DFT results

With PET-OMAD-S (machine-learned potential), we obtain for Pb2CGe (space group P3m1) a formation enthalpy of 1.03 eV/atom.
Calculations on AgNiCu₂Al₄ (space group Pmmm, No. 47) with DFT-PBE yield a formation enthalpy of -0.23 eV/atom.
Calculations on InGa2Sb3 (space group C2221) with DFT-r2SCAN (remark: doubtful: it includes the strain energy of another functional's geometry) yield a formation enthalpy of -0.23 eV/atom.
With DFT (LDA), we obtain for TiSnTe₄ (space group Imma, No. 74) a formation enthalpy of -0.37 eV/atom.
With DFT-PBE, we obtain for Bi2RuFeO6 (space group Pmm2) (remark: doubtful) a formation enthalpy of -1.00 eV/atom.
Calculations on B1 zirconium(IV) carbide with PBEsol+SOC (remark: doubtful: it includes the strain energy of another functional's geometry) yield a formation enthalpy of -0.93 eV/atom. As measured, it has a formation enthalpy of -47.7 kcal/mol (298 K).
With PW91, we obtain for HfTiCN (space group P4/mmm) a formation enthalpy of -1.40 eV/atom.
With PET-OMat-S (machine-learned potential), we obtain for Ga₈N₅P₃ (space group P3m1, No. 156) a formation enthalpy of -0.26 eV/atom.
With SevenNet-l3i5 (machine-learned potential), we obtain for BiSb₃S₆ (space group R3m, No. 160) (remark: doubtful: it includes the strain energy of another functional's geometry) a formation enthalpy of -0.23 eV/atom.
Calculations on Ba₂NbPbO₆ (space group P4/mmm, No. 123) with DFT-PBE yield a formation enthalpy of -2.33 eV/atom.
Calculations on TaVCN (space group R3m) with SevenNet-0 (machine-learned potential) yield a formation enthalpy of -0.80 eV/atom.
Calculations on Si₃Sb₄ (space group I4̄3d, No. 220) with DFT-PBEsol (remark: doubtful: it includes the strain energy of another functional's geometry) yield a formation enthalpy of 0.33 eV/atom.